Within MEAM (force field), Ni$_2$Fe$_3$ (Pmna) is found to have a V/N of 12 Å^3/atom.
Within LDA, Ni$_2$ZrHfGe$_4$ (P4mm) is found to have a N(E) within ~0.4 eV of E$_F$ of 0.628 states/eV per atom.
Within mTASK, a neutral hydrogen monovacancy in Ba$_2$SeH$_2$ (P$\bar{3}$m1) (30-atom cell) is found to have a net spin magnetisation per cell of 1 μB and a max. atomic spin moment m$_s$ of 0.029 μB.
Within optB88-vdW, the (110) face of Al$_3$Ru$_2$ (I4/mmm) (4.3 Å film) is found to have a N(E) within ~0.2 eV of E$_F$ of 0.948 states/eV per atom.
Within optB86b-vdW, a 2D sheet of ZnSn$_2$O$_3$ (Pmmn) (2 layers) is found to have an ionisation energy of 4.6 eV.
Within PBEsol, substitutional zinc on the gold site in δ-SnAu (P6$_3$/mmc) (1 in 16) is found to have a N(E) within ~0.4 eV of E$_F$ of 0.334 states/eV per atom.
Within SG4, substitutional cadmium on the tantalum site (site 2 of 2) in Ta$_4$SrO$_{11}$ (P6$_3$22) (1 in 8) is found to have a calculated maximum gap around the Fermi energy of 2.841 eV and a calculated energy of the lowest unoccupied state relative to the highest occupied state of 0.000 eV.
A neutral Hf vacancy (next to 3 N) in Hf8Ga2C3N3 (P-3m1) (48-atom cell, from the pure elements) was studied in r2SCAN+SOC (remark: doubtful: it includes the strain energy of another functional's geometry), where its ΔE$_f$ equals 2.8 eV.
Within PBEsol, Ga$_2$In$_2$S$_3$Se$_3$ (C2) is found to have a bulk elastic modulus of 75 GPa.
Within r2SCAN+rVV10, substitutional tellurium on the iodine site (site 3 of 3) in W$_2$O$_3$I$_4$ (P$\bar{1}$) (1 in 16) is found to have a ΔE$_{sub}$ of 1.1 eV.
A neutral Se vacancy (next to 2 Mo and 1 Ti) in TiMo2NbSe8 (Pmm2) (24-atom cell, from the pure elements) was studied in HSE06 (remark: doubtful: it includes the strain energy of another functional's geometry), where its ΔE$_f$ equals 2.1 eV.
Within HSE06, substitutional strontium on the scandium site (next to 2 As, 3 P and 1 Sb) in Sc$_6$P$_3$As$_2$Sb (P$\bar{1}$) (1 in 18) is found to have a N(E) within ~0.4 eV of E$_F$ of 0.121 states/eV per atom.
Within r²SCAN, substitutional bismuth on the lead site in Pb$_2$Tl$_2$Se$_3$ (P$\bar{1}$) (1 in 8) (remark: doubtful: it includes the strain energy of another functional's geometry) is found to have a ΔE$_{sub}$ of 1.1 eV.
Within SevenNet-0 (machine-learned potential), substitutional gallium on the aluminum site in AlPd (P2$_1$3) (1 in 16) is found to have a ΔE$_{sub}$ of 0.5 eV.
In substituting for Sn (next to 5 S and 1 Te) in Sn4S6SeTe (Cm) (1 in 8) was studied in AM05, where its net spin magnetisation per cell equals 0.974 μB and its max. atomic spin moment m$_s$ equals 0.445 μB.
SmCo2Si2 (I4/mmm) was studied in PBEsol, where its N(E) within ~0.2 eV of E$_F$ equals 1.885 states/eV per atom, its spin polarization ratio near the Fermi energy equals 72.45 % and its max. atomic spin moment m$_s$ equals 5.428 μB.